Simulation summary

1. AlGa₂P₂As(112̄0) slab (#156), 5.9-Å-thick slab: DFT (r2SCAN) mean distance to the nearest neighbour 2.354 Å, distance between the film's outermost nuclei 4.509 Å, shortest distance between two atoms 2.314 Å
2. Al₃ScN₄(010) slab (#8), 6.5-Å-thick slab: DFT (PBE) mean distance to the nearest neighbour 1.863 Å, distance between the film's outermost nuclei 5.226 Å, shortest distance between two atoms 1.806 Å
3. CuAl₂(001) slab (#12), 9.0-Å-thick slab: DFT (PBE) mean distance to the nearest neighbour 2.621 Å, distance between the film's outermost nuclei 6.997 Å, shortest distance between two atoms 2.595 Å
4. CsCl-type CuY(110) slab, 14.5-Å-thick slab: DFT (PBEsol) mean distance to the nearest neighbour 2.835 Å, distance between the film's outermost nuclei 12.27 Å, shortest distance between two atoms 2.785 Å
5. PtCuAl4 (R-3m), (11-20) surface, 4.1 Å film: DFT (PBEsol) mean distance to the nearest neighbour 2.459 Å, distance between the film's outermost nuclei 2.084 Å, shortest distance between two atoms 2.444 Å
6. ruthenium(0001) slab, 6.4-Å-thick slab: DFT (PBE) mean distance to the nearest neighbour 2.597 Å, distance between the film's outermost nuclei 4.138 Å, shortest distance between two atoms 2.597 Å
7. wurtzite AlP (P63mc), (10-10) surface, 16.8 Å film: DFT (PBE) mean distance to the nearest neighbour 2.353 Å, distance between the film's outermost nuclei 14.99 Å, shortest distance between two atoms 2.262 Å
8. GaTlPAs(112̄0) slab (#156), 10.2-Å-thick slab: DFT (PBEsol) mean distance to the nearest neighbour 2.450 Å, distance between the film's outermost nuclei 9.110 Å, shortest distance between two atoms 2.333 Å
9. Bi₃SbTe₆ (#6), free-standing 2D crystal, 1L: r2SCAN+D3(BJ) mean distance to the nearest neighbour 3.054 Å, height between the outermost atoms 7.529 Å, lattice constant a 4.343 Å, lattice constant b 7.537 Å
10. m-zirconia(001) slab, 10.6-Å-thick slab: DFT (PBE) mean distance to the nearest neighbour 2.015 Å, distance between the film's outermost nuclei 10.06 Å, shortest distance between two atoms 1.978 Å
11. magnesium germanium nitride(112̄0) slab (#156), 9.6-Å-thick slab: DFT (PBEsol) mean distance to the nearest neighbour 1.866 Å, distance between the film's outermost nuclei 8.581 Å, shortest distance between two atoms 1.747 Å
12. ZnHg₂Te₃(010) slab (#44), 20.6-Å-thick slab: DFT (r2SCAN) mean distance to the nearest neighbour 2.707 Å, distance between the film's outermost nuclei 18.34 Å, shortest distance between two atoms 2.624 Å
13. WTa(100) slab (#12), 16.0-Å-thick slab: DFT (PBEsol) mean distance to the nearest neighbour 2.705 Å, distance between the film's outermost nuclei 14.32 Å, shortest distance between two atoms 2.601 Å
14. PtBaSi₃(100) slab (#107), 4.4-Å-thick slab: DFT (PBEsol) mean distance to the nearest neighbour 2.599 Å, distance between the film's outermost nuclei 3.047 Å, shortest distance between two atoms 2.392 Å
15. MoTiN₂(101̄0) slab (#164), 12.2-Å-thick slab: DFT-LDA mean distance to the nearest neighbour 2.071 Å, distance between the film's outermost nuclei 10.94 Å, shortest distance between two atoms 1.963 Å
16. barium zirconate (#74): DFT (PBE) (remark: doubtful) mean distance to the nearest neighbour 2.263 Å, mean distance from Ba to its 8 nearest neighbours 2.945 Å
17. Sc2SnO5, (001) film, about 10 Å thick (on the ordered crystal's own axes), with S for the outermost O: DFT (PBEsol) mean distance to the nearest neighbour 2.146 Å, height between the outermost atoms 11.95 Å, distance from a replaced site to the nearest atom of the rest of the film 2.330 Å
18. palladium thiophosphate (#164), free-standing 2D crystal, 1L: r2SCAN+D3(BJ) mean distance to the nearest neighbour 2.098 Å, height between the outermost atoms 8.660 Å, lattice constant a 6.824 Å
19. Cd₂SSe(112̄0) slab (#160), 4.2-Å-thick slab: DFT (PBEsol) mean distance to the nearest neighbour 2.476 Å, distance between the film's outermost nuclei 2.705 Å, shortest distance between two atoms 2.441 Å
20. B₂CSe (#160), free-standing 2D crystal, 2 ML: rev-vdW-DF2 mean distance to the nearest neighbour 1.745 Å, height between the outermost atoms 8.750 Å, mean spacing of the layers 5.931 Å
21. ZrGeTe(100) slab (#129), 3.8-Å-thick slab: DFT (PBE) mean distance to the nearest neighbour 2.741 Å, distance between the film's outermost nuclei 3.599 Å, shortest distance between two atoms 2.497 Å
22. Al₂NiPt(100) slab (#31), 4.1-Å-thick slab: DFT (PBEsol) mean distance to the nearest neighbour 2.430 Å, distance between the film's outermost nuclei 2.297 Å, shortest distance between two atoms 2.362 Å
23. zinc-blende cadmium selenide(110) slab, 13.1-Å-thick slab: DFT (PBE) mean distance to the nearest neighbour 2.635 Å, distance between the film's outermost nuclei 11.32 Å, shortest distance between two atoms 2.610 Å
24. gallium niobate(010) slab (#65), 6.7-Å-thick slab: DFT (PBEsol) mean distance to the nearest neighbour 1.923 Å, distance between the film's outermost nuclei 6.075 Å, shortest distance between two atoms 1.888 Å